First-principles data

r2SCAN+rVV10 gives a C atom (in C6H15O3Si; bonded to 2 H, O and C; one of 3 alike) of the adsorbed product of the step O-H* + Si(OEt)4 → O-Si(OEt)3* + EtOH on hydroxylated monoclinic HfO2(-111), with 2.3 terminal OH and 2.3 bridging OH per nm² (coverage 0.76 per nm²) (remark: the product may have lower forms) a bond length C-H of 1.09 Å, a bond length C-O of 1.44 Å, a bond length C-C of 1.51 Å and a height above the adsorbate-free surface's top heavy atom of 1.4 Å.